NiAu₄Sn₁₀ (R-3m, no. 166) | WC | electronic density of states near the Fermi level (within about 0.4 eV): 0.464 states/eV per atom
La₂PdNiSb₂ (P-6m2, no. 187), (11-20) slab, 6.7 Å thin film | vdW-DF2 | E_vac − E_CBM: 3.94 eV